| Formula | Symmetry | System | Functional | Remark | Result |
|---|---|---|---|---|---|
| a-InGaZnO (In:Ga:Zn = 1:1:2) | - | O atom (neighbours Zn at 1.90 Å (which has 4 O), Zn at 1.94 Å (4 O), Zn at 2.06 Å (4 O), In at 2.28 Å (4 O); 3.19 Å from the defect) at an O vacancy with one H 4.7 Å away (charge 0; as H on metal; the missing O was bonded to 1 In and 2 Zn; the metals nearest to the vacant site are In at 1.6 Å, Zn at 2.2 Å, Zn at 2.4 Å, Zn at 3.1 Å and Ga at 3.4 Å) | r2SCAN | not checked against measurements; a learned potential made the glass; it may ionize in a larger cell; this form is never the stable one in HSE06 | oxygen-17 isotropic hyperfine coupling (HFC) -61.5 MHz; ¹⁷O hyperfine coupling A$_{xx}$ (smallest-magnitude principal value) -46.3 MHz; principal ¹⁷O hyperfine coupling constant of intermediate magnitude -46.4 MHz; principal ¹⁷O hyperfine coupling constant of largest magnitude -91.9 MHz |
| second intermediate in the aqueous cleavage of the Si-N bond of SiF2-NH in the ring SiF2NH(SiH2NH)3 (a cluster model of silicon nitride) by water | - | 3 further explicit waters, in pure water, associative path; at this point: adduct | B3LYP-D4/C-PCM | - | interatomic distance r(Si-N) for the bond to the departing group 1.744 Å; interatomic distance between Si and O in the new bond 1.675 Å; bond angle between the newly attached and departing groups 120 degrees |
| fluorinated monoclinic HfO2(001), with 7.6 bridging F per nm² | - | surface Hf atom (bonded to 4 O and 2 F, and to F of the adsorbate; 0.8 Å below the adsorbate-free surface's top heavy atom) beside reacted NF3 (split into NO (with O from the slab, with no bond to the surface) and 3 × F (on Hf)), coverage 0.95 per nm² | PBEsol ΔSCF on r2SCAN+rVV10 geometries | its lab check passed, but had no case like this; one of several forms of this termination; the surface is metastable, as it has a lower form; other products may be lower; less sure for a transition metal in a compound | Hf 4f7/2 core-level shift with respect to the substrate line 0.05 eV |
| tetragonal polymorph of HfO$_2$ (P42/nmc) with 6.25% of its cation sites taken by Al and 6.25% by Ta | - | lattice-matched to the polar phase's (001) plane under -2% biaxial strain, own minimum-energy orientation, cation disorder from a single Hf$_{28}$Al$_2$Ta$_2$O$_{64}$ SQS | r2SCAN | the same calculation in r2SCAN+rVV10 missed its lab check; the tetragonal cell is distorted, and is tetragonal only on average | relative energy with respect to the ferroelectric Pca2_1 film 18.2 meV per formula unit |
| AlP (F-43m) with Zn on 1.56% of the Al sites (3.8×10²⁰ cm⁻³) | - | periodic array of neutral dopants, at the undoped r2SCAN lattice | r2SCAN | the same calculation in HSE06 missed its lab check | Δm*$_{opt}$/m*$_{opt}$ due to SOC (undoped host, rigid bands, same p) 8 % |
| InGaZnO4 (R3m) with Ti on 4% of the Zn sites (4.9×10²⁰ cm⁻³) | - | crystal with Ga and Zn in separate layers, periodic array of neutral dopants, at the undoped r2SCAN lattice, no spin-orbit coupling | LAK on r2SCAN geometries | not checked against measurements | number of conduction-band electrons per donor 2 |
| uncovered Pt(111) substrate | - | recoil ejection of Pt from the surface, 10.52 eV recoil of the topmost Pt atom (9 Pt-Pt bonds to the surface) at 25° to the outward normal, random open azimuth, 0.80 nm² supercell, 0 K, one trajectory | r2SCAN molecular dynamics | - | restoring force on Pt at 163.2 fs 1.70 eV/Å; restoring force on Pt at 206.59 fs 0.92 eV/Å; restoring force on Pt at 263.84 fs 0.38 eV/Å |
| h-BN | P63/mmc | Mg on B's site next to a vacancy of N, at the measured lattice, charge -1, spin 1/2, about Cs symmetry, nucleus: N with 3 B at 1.44 to 1.45 Å, 3.28 Å from the atom with the most spin, mean of 2 alike | HSE06 | - | ¹⁴N principal hyperfine coupling constant (smallest in magnitude) 1.22 MHz; nitrogen-14 hyperfine interaction tensor eigenvalue with the middle absolute value 1.25 MHz; largest-magnitude principal value of the ¹⁴N hyperfine tensor 2.47 MHz; core spin-polarisation contribution to the ¹⁴N Fermi contact term -0.29 MHz |